DFT results

* Fe₈Hf₃Ge (space group R3m): DFT (r2SCAN) average Bader charge of Hf 1.38 e, average Bader charge of Fe -0.45 e, average Bader charge of Ge -0.52 e
* Ga₂SrGe₂O₈ (space group P2₁/c): DFT (r2SCAN) average Bader charge of Sr 1.72 e, average Bader charge of Ga 1.97 e, average Bader charge of Ge 2.48 e, average Bader charge of O -1.33 e
* CdSrK₂I₆ (space group R3): r2SCAN+rVV10 average Bader charge of K 0.84 e, average Bader charge of Sr 1.54 e, average Bader charge of Cd 0.95 e, average Bader charge of I -0.70 e
* ordered Ba₁.₅Ca₀.₅Pd (space group C2/m): r2SCAN+rVV10 average Bader charge of Ba 0.86 e, average Bader charge of Ca 0.94 e, average Bader charge of Pd -1.76 e
* TiCrAgS₄ (space group I2₁2₁2₁): DFT (r2SCAN) average Bader charge of Ag 0.49 e, average Bader charge of Cr 1.41 e, average Bader charge of Ti 1.88 e, average Bader charge of S -0.95 e
* IrRuZnBa₃O₉ (space group P3̄m1): DFT (r2SCAN) average Bader charge of Ba 1.62 e, average Bader charge of Zn 1.44 e, average Bader charge of Ru 2.00 e, average Bader charge of Ir 1.91 e, average Bader charge of O -1.13 e
* Cu₆HfSc (space group Pmm2): DFT (r2SCAN) average Bader charge of Sc 1.58 e, average Bader charge of Hf 1.59 e, average Bader charge of Cu -0.53 e
* TiCuS₃ (space group Pnma): DFT (r2SCAN) average Bader charge of Cu 0.60 e, average Bader charge of Ti 1.82 e, average Bader charge of S -0.81 e
* Sn₃InRh₄La₂ (space group P4̄m2): DFT (r2SCAN) average Bader charge of La 1.61 e, average Bader charge of Rh -1.01 e, average Bader charge of In 0.28 e, average Bader charge of Sn 0.17 e
* Fe4Co2GeSi (space group P-4m2): DFT (r2SCAN) average Bader charge of Fe 0.15 e, average Bader charge of Co -0.24 e, average Bader charge of Ge -0.16 e, average Bader charge of Si 0.06 e
* Au₅Ag₂La₄ (space group P2/m): DFT (r2SCAN) average Bader charge of La 1.60 e, average Bader charge of Ag -0.55 e, average Bader charge of Au -1.06 e
* Cs3Na2PuCl9 (space group P-3m1): r2SCAN+U average Bader charge of Cs 0.89 e, average Bader charge of Na 0.88 e, average Bader charge of Pu 2.29 e, average Bader charge of Cl -0.75 e
* GaCuIrTi (space group F4̄3m): DFT (r2SCAN) average Bader charge of Ti 1.49 e, average Bader charge of Ir -1.69 e, average Bader charge of Cu -0.16 e, average Bader charge of Ga 0.37 e
* Ag2Ga3 (space group P-3m1): DFT (r2SCAN) average Bader charge of Ag -0.35 e, average Bader charge of Ga 0.23 e
* Pt₆CrZr (space group P4/mmm): DFT (r2SCAN) average Bader charge of Zr 1.95 e, average Bader charge of Cr 1.15 e, average Bader charge of Pt -0.52 e
* NbAg2Zn3 (space group P4/mmm): DFT (r2SCAN) average Bader charge of Nb 0.56 e, average Bader charge of Ag -0.25 e, average Bader charge of Zn -0.02 e